Calculated properties

Compound	Space group	System	Method	Remark	Result
amorphous In-Ga-Zn-O (In:Ga:Zn = 3:1:1)	-	Ga atom (neighbours O at 1.88, 1.93, 1.95, 1.95 and 1.98 Å; nearest metal Zn at 2.90 Å; 2.38 Å from the defect) at interstitial H (charge +1; as a hydroxyl; nearest metals Ga at 2.4 Å, In at 2.6 Å, Ga at 2.6 Å, In at 2.9 Å and In at 2.9 Å)	HSE06 on r2SCAN geometries	such values missed their lab check; a learned potential made the glass	⁷¹Ga quadrupole coupling C_Q (eQV_zz/h) 16.4 MHz; EFG tensor asymmetry 0.27
non-crystalline Ga-Zn oxide of metal composition Ga:Zn = 1:1	-	O atom (bonded to 2 Ga and 1 Zn; 2.97 Å from the defect) at interstitial H (charge -1; as H on metal; nearest metals Zn at 1.6 Å, Zn at 1.7 Å, Ga at 2.8 Å, Ga at 3.3 Å and Zn at 3.4 Å)	LAK on r2SCAN geometries	such values missed their lab check; a learned potential made the glass; usually not the lowest form at this charge; includes a lasting rearrangement of the glass	oxygen-17 quadrupolar coupling C_Q 5.42 MHz
Ti2AlC	P63/mmc	Sn on Al's site	RPBE on r2SCAN geometries	not checked against measurements	dissolution energy of Sn with elemental bulk Sn and Al as reference states -0.44 eV
cubic Mo	Im3̄m	cleavage through a sheet of S on Mo sites in the (100) plane, Γ_S = 2.52 nm⁻² (1 per 4 primitive 2D cells), cell charge q = 0, cleaved between atomic planes spaced by 1.58 Å	RPBE on rescaled r2SCAN geometries	not checked against measurements; may be of another magnetic state	Griffith work of fracture after relaxation (both fracture surfaces together) 4.86 J/m^2
Si–Br bond-breaking reaction of Si(SiH₃)₃–Br, a cluster model for Si following halogen-based etching, with OH⁻(aq)	-	4 additional explicit H₂O, etchant at 1 mol L⁻¹, alternative pathway (associative) rather than the lowest found	r2SCAN-D4/SMD//B3LYP-D4	this method missed its lab check; rough, as a constrained structure stands in for a saddle	effective activation Gibbs energy at 25 °C (maximum rise above the lowest preceding minimum, reactants included) 32.7 kJ mol⁻¹
gaseous Zn(SH)2	-	name: bis(sulfanyl)zinc	binary-encounter-Bethe (BEB) theory on G0W0 levels//ωB97X-D3(BJ)	not checked against measurements	electron-impact ionisation rate coefficient for Maxwellian electrons at kT = 2 eV 4.2e-16 m³/s; electron-impact ionisation rate coefficient for Maxwellian electrons at kT = 3 eV 3.2e-15 m³/s; electron-impact ionisation rate coefficient for Maxwellian electrons at kT = 5 eV 1.9e-14 m³/s; electron-impact ionisation rate coefficient for Maxwellian electrons at kT = 10 eV 8.9e-14 m³/s
(2×2)-O_fcc/Ir(111) at θ_O = 0.25	-	Cl atom (bonded to Al) of intact adsorbed AlMeCl2, surface coverage 0.98 nm⁻²	r2SCAN ΔSCF on r2SCAN+rVV10 geometries	its lab check passed, but had no case like this; at best metastable, as a reacted form is lower	Cl 2p3/2 BE (vs. E_F, one-point calibration to experiment) 198.01 eV
amorphous In-Ga-Zn-O (In:Ga:Zn = 4:1:1)	-	quenched, defect-free, sample ID 7	r2SCAN ΔSCF	such values missed their lab check; a learned potential made the glass	change in the mean O 1s − In 3d binding energy difference relative to crystalline In₂O₃ 0.00 eV; Δ(ΔBE) vs. crystalline β-Ga₂O₃ (mean O 1s BE minus mean Ga 2p BE) -0.57 eV; change in the mean O 1s − Zn 2p binding energy difference relative to crystalline ZnO -0.47 eV
reaction Ru(acac)2(CO)2* + H* → Ru(acac)(CO)2* + Hacac* on Ru(10-15)	-	Hacac: acetylacetone (enol), acac: acetylacetonate	rev-vdW-DF2	this method missed its lab check; a lower path, on which other bonds change too, may exist; the barrier may be far too high, as the path may not begin at the reactant's lowest pose; only an estimate, as no saddle converged	E_a relative to separately adsorbed reactants 0.75 eV
wurtzite GaN	-	substitutional Mn on the Ga site adjacent to substitutional Cd on the Ga site, lowest-energy configuration for each charge state	r2SCAN	not checked against measurements	relaxation volume ΔV_rel of the +1 charge state, Fermi energy at the valence band edge 7.0 Å3; trace of the relaxation volume tensor for q = +1, E_F at the CBM 12.7 Å3; strain derivative of the defect formation energy, dE_f/dε, for biaxial tension in the (001) plane, q = +1, E_F at the VBM -156 meV/%; formation energy strain slope, uniaxial tension ∥ [100], q = +1, E_F − E_VBM = 0 -53 meV/%
c-BP	-	C at an interstitial site, neutral point defects, number density 1·10²⁰ cm⁻³	PBEsol (partly with r2SCAN force constants) + T-matrix and Boltzmann transport	the same calculation in r2SCAN missed its lab check; from a small supercell, whose images affect the defect strongly; the force constants are rough	average phonon-defect scattering rate at 1.5 THz 1.5 ns⁻¹; average phonon-defect scattering rate at 2 THz 6.4 ns⁻¹; average phonon-defect scattering rate at 3 THz 110 ns⁻¹; average phonon-defect scattering rate at 4 THz 290 ns⁻¹; average phonon-defect scattering rate at 6 THz 150 ns⁻¹; average phonon-defect scattering rate at 8 THz 110 ns⁻¹
F transfer to the surface (WF₆* → WF₅* + F*) on the Si-terminated (112) slab of tetragonal WSi₂ with a preadsorbed I layer of 4.8 atoms nm⁻²	-	cell cross-section 1.24 nm^2	optB88-vdW//rev-vdW-DF2	the same calculation in rev-vdW-DF2 missed its lab check on clean surfaces' barriers; the surface itself rearranges; the layer rearranges into a higher form than its reference, and a lower one may exist; the barrier may be far too high, as the top wasn't joined to the reactant; no saddle, as the path falls straight to the products	barrier along the proposed path, relative to the adsorbed reactant 0.72 eV; maximum energy along the proposed reaction path, relative to the gas-phase reactant 0.39 eV
a free-standing (110) film of 2 cation layers cut from α-PbO2-type (Pbcn) SnO2	-	indexed on a 4.7 × 5.7 × 5.2 Å cell, bare	r2SCAN+rVV10	not checked against measurements	avg. cation Bader charge, cation layer no. 1 from surface, avg. of both faces 2.52 e
dissociation of adsorbed RhH(PF₃)₄ into adsorbed Rh(PF₃)₄ and H on CO-precovered Rh(111) (5.7 CO per nm²)	-	cell cross-section 1.57 nm^2	r2SCAN+rVV10//rev-vdW-DF2	the same calculation in rev-vdW-DF2 missed its lab check on clean surfaces' barriers; the slab's lower magnetic state isn't used	E_TS − E_IS, with the adsorbed reactant as initial state 0.19 eV
MgO(100) after 0.7 per nm² O-to-2 Cl replacements on the bare surface	-	recoil ejection of Cl from the surface, 1.41 nm² slab at 0 K, outermost Cl launched along the outward normal, 2 bonds to substrate Mg	r2SCAN molecular dynamics	not checked against measurements	estimated final outward KE of ejected Cl following a recoil of 7.831 eV 2.57 eV
ZnTe (F-43m) with Li on 6.25% of the Zn sites (1.1×10²¹ cm⁻³)	-	periodic array of neutral dopants, at the undoped r2SCAN+rVV10 lattice, no spin-orbit coupling	TASK on r2SCAN geometries	not checked against measurements	free-hole density normalized to the dopant density (p/N_dop) 1